Simulation summary

| Compound | System | Method | Remark | Result |
|---|---|---|---|---|
| distorted cubic TaN(100) without adsorbates | Cl atom (bonded to Hf, and to Ta of the surface; one of 4 alike) of intact adsorbed HfCl4, coverage 0.65 per nm² | r2SCAN on r2SCAN+rVV10 geometries | the thin slab distorts; the surface is metastable, as it has a lower form | ground-state q_Bader(Cl) -0.68 e; q_Bader(Cl) with the core hole (hole charge included) -0.05 e; screening electrons gained by the adsorbate with the core hole (Bader count, which overstates charge transfer) 0.59; range of initial-state Cl 2p3/2 core-level shifts among like atoms (max − min) 0.13 eV |
| clean monoclinic ZrO₂(1̄11) surface | Cl atom (bonded to O of the surface) of reacted Cl2 (split into Cl (on O) and Cl (on Zr)), coverage 0.75 per nm² | r2SCAN on r2SCAN+rVV10 geometries | other products may be lower | ground-state q_Bader(Cl) 0.18 e |
| uncovered (0001) face of ruthenium | Cl atom (bonded to 3 Ru of the surface) of the adsorbed product of the step MoCl5 → MoCl4* + Cl*, coverage 0.99 per nm² | r2SCAN on r2SCAN+rVV10 geometries | the product may have lower forms | ground-state q_Bader(Cl) -0.47 e; q_Bader(Cl) with the core hole (hole charge included) -0.02 e; screening electrons gained by the adsorbate with the core hole (Bader count, which overstates charge transfer) 0.64 |
| clean a-InGaZnO₄ slab | Cl atom (in ClH2Si; bonded to Si, and to Zn of the surface) of reacted SiH2Cl2 (split into ClH2Si (on O and Zn) and Cl (on Ga)), coverage 0.86 per nm² | r2SCAN on r2SCAN+rVV10 geometries | one small patch, and a learned potential made the glass; other products may be lower | ground-state q_Bader(Cl) -0.74 e; q_Bader(Cl) with the core hole (hole charge included) -0.01 e; screening electrons gained by the adsorbate with the core hole (Bader count, which overstates charge transfer) 0.19 |